BaNb2O8Sr2 in R3m, no. 160
functional: DFT (r2SCAN)
remark: doubtful: the cell and its end members may not have kept one structure
formation energy referenced to the R-3m phases of Ba3Nb2O8 and Sr3Nb2O8: 17.54 meV atom⁻¹